Computed values

crystal & symmetry & system & functional & result \\
\hline
Mg3Zn3S2Te3Se & Cm, No. 8 & uniaxial ε_[010] = +2%, ε⊥ = 0 & GAM & energy relative to the unstrained cell 2.205 meV/atom; uniaxial stress, positive in tension 1.348 GPa \\
post-perovskite MgGeO3 & Cmcm, No. 63 & +1% equibiaxial strain in (100), other strain components zero & TPSS & energy relative to the unstrained cell 2.257 meV/atom; mean in-plane stress, positive in tension 4.285 GPa \\
MgTe & F-43m, No. 216 & uniaxial ε_[001] = +2%, ε⊥ = 0 & DFT (PBEsol) & energy relative to the unstrained cell 1.840 meV/atom; uniaxial stress, positive in tension 0.903 GPa \\
ScGaAlN3 & I4mm, No. 107 & +4.5% biaxial strain parallel to (110) & r2SCAN meta-GGA & energy relative to the unstrained cell 41.79 meV/atom; mean in-plane stress, positive in tension 13.24 GPa \\
Ga2AlTe3 & C2/m, No. 12 & uniaxial ε_[010] = +2.4%, ε⊥ = 0 & r2SCAN+D3(BJ) & energy relative to the unstrained cell 4.013 meV/atom; uniaxial stress, positive in tension 1.688 GPa \\
Co2ZnSn & Fm-3m, No. 225 & +2.4% equibiaxial strain in (110), other strain components zero & PET-OMat-S (machine-learned potential) & energy relative to the unstrained cell 14.72 meV/atom; mean in-plane stress, positive in tension 6.756 GPa \\
Hf2SnS2Se4 & P3m1 & +1% uniaxial strain along [11-20] & rVV10 & energy relative to the unstrained cell 0.806 meV/atom; uniaxial stress, positive in tension 1.019 GPa \\
KAlSeTe & I212121, No. 24 & uniaxial ε_[010] = +3.6%, ε⊥ = 0 & DFT (PBEsol) & energy relative to the unstrained cell 6.290 meV/atom; uniaxial stress, positive in tension 1.690 GPa \\
rocksalt ZnO & - & under uniaxial strain of -0.5% in the [001] direction & r2SCAN meta-GGA & energy relative to the unstrained cell 0.109 meV/atom; uniaxial stress, positive in tension -0.725 GPa \\
Mg3ZnTe4 & P-43m, No. 215 & +4.5% equibiaxial strain in (111), other strain components zero & WC & energy relative to the unstrained cell 35.02 meV/atom; mean in-plane stress, positive in tension 3.521 GPa \\
Li4CuNBrCl & Imm2, No. 44 & +1% equibiaxial strain in (010), other strain components zero & r2SCAN meta-GGA & energy relative to the unstrained cell 1.284 meV/atom; mean in-plane stress, positive in tension 1.222 GPa \\
RaSrBr4 & R-3m, No. 166 & +3% biaxial strain parallel to (0001) & r2SCAN meta-GGA & energy relative to the unstrained cell 6.391 meV/atom; mean in-plane stress, positive in tension 0.894 GPa \\